First-principles data

Compound; Symmetry; Case; Functional; Result
cubic germanium telluride; Fm3̄m, cubic; -; r2SCAN; average DOS within approximately ±0.4 eV of the Fermi level 0.129 states/eV per atom
Hf₃TeSe₂S₃; -; isolated sheet; PBE; E_vac − E_CBM 5.0 eV